First-principles data

Compound & Space group & Method & Mean electron effective mass [m_e] \\
\hline
Rb5PaO5 & C2/c & r2SCAN & 0.80 \\